Simulation summary

Compound; Symmetry; Case; Method; Remark; Result
ordered Hf0.5Ti0.5Ge; Cmmm; -; PW91; -; theoretical band gap 0.00 eV
Ca3Ag3AsP2; P-62c; -; PET-OMat-S (machine-learned potential); -; "shear modulus (Hill average) 37.98 GPa; Young's modulus (Hill average) 95.08 GPa; highest zone-centre vibration of the computed cell 252.5 cm⁻¹; energy relative to the P-62m order with 67% unlike pairs 5.481 meV/atom; Poisson's ratio (Hill average) 0.252; longitudinal speed of sound in a polycrystal 4.709 km/s"
CsInCl2; Cmcm; at the lattice parameters of CsAgCl2; DFT (PBE); -; theoretical band gap 1.45 eV
HfMoN2; P-3m1; +2.25% [1-100] uniaxial strain; r2SCAN meta-GGA; doubtful; mean Fermi velocity 3.395 10⁵ m/s